- tetragonal K2NiF4 (001) surface (space group I4/mmm, no. 139): r2SCAN+U ionization energy 5.71 eV
- cubic MgH2 (111) surface (space group Pa-3, no. 205): DFT-r2SCAN ionization energy 5.88 eV